Calculated properties

When the first saddle point along the reaction coordinate for Si–Ge cleavage by HF2⁻ in water (SiGe modeled as a SiH2(GeH3)-GeH3 cluster) (1 further explicit water, etchant at 1 mol/L, associative path; at this point: Si-F forms) is calculated with B3LYP-D4/C-PCM, the Si–Ge(leaving group) distance is 2.388 Å, the imaginary frequency (absolute value) is 116 cm⁻¹, the d(Si–F) of the forming bond is 2.213 Å and the ∠(incoming group···central atom–leaving group) is 80 deg.
We ran B3LYP-D4/C-PCM on the third transition state in the aqueous oxidation of the Si-Ge bond of SiH2(OH)-GeH3 (a cluster model of SiGe) by peracetic acid with HF (3 further explicit waters, etchant at 1 mol/L, its parts already together, multistep oxidation; at this point: Ge-O forms, Si-Ge breaks and O-O breaks) and found that its Si–Ge(leaving group) distance is 2.530 Å and its imaginary frequency (absolute value) is 291 cm⁻¹.